DFT (r2SCAN) run on tetragonal Ga2 Ti1 Zr2 (space group P4/mbm), (100) surface, 10.5 Å thick film finished: average nearest-neighbor distance = 2.677 Å, separation of the film's two opposite outermost atomic planes = 9.156 Å, shortest interatomic distance d_min = 2.518 Å
DFT-PBEsol run on orthorhombic Hf1 O8 Ti1 V2 (space group Imm2) finished: electronic DOS in a window of about ±0.4 eV centered on the Fermi energy = 0.319 states/eV per atom, spin polarization near EF = 87.29 %, maximum local spin moment = 0.903 Bohr magnetons
hybrid DFT (HSE06) run on hexagonal Co7 Rh3 (space group P-6m2) finished: electronic DOS in a window of about ±0.4 eV centered on the Fermi energy = 0.388 states/eV per atom, spin polarization near EF = -28.60 %, maximum local spin moment = 2.174 Bohr magnetons
DFT (r2SCAN) run on cubic Co1 Fe1 Ga1 Ti1 (space group F-43m) finished: unit-cell parameter a = 5.758 Å, D_calc = 8.086 g/cc, average nearest-neighbor distance = 2.493 Å, shortest interatomic distance d_min = 2.493 Å